DFT results

first transition state in the aqueous cleavage of the Si-H bond of SiH(NH2)2-H (a cluster model of hydrogen-rich nitride or polysilazane) by OH⁻, 3 further explicit waters, etchant at 1 mol/L, associative path; at this point: Si-O forms and H transfer by ωB97M-V/SMD//B3LYP-D4 → Wiberg index of the scissile Si–H bond to the leaving group 0.85, IAO-derived charge of the silicon center 1.23 e, leaving-hydrogen IAO charge -0.23 e, WBI(Si–O, forming) 0.21